First-principles data

Calculations on the band of the O-H stretch of hydrogen-bonded OH bonded to Si (one mode per cell) at the reacting site after the step O-HfCl2(OH)* + H2O → O-HfCl(OH)2* + HCl (earlier: HfCl4 binds at O-H and loses Cl as HCl, then H2O replaces the grafted group's Cl with OH, releasing HCl) on hydroxylated α-cristobalite SiO$_{2}$(101) (single silanols, 4.9 OH/nm²) (cell covering 1.6 square nanometres) with r²SCAN+rVV10 (remark: the product may have lower forms) yield a mean length of the stretching bonds of 0.982 Å, a Cartesian force constant between the bond's two atoms (along the bond) of 39.8 eV/Å² and a hydrogen-bond length from H to O of 1.74 Å.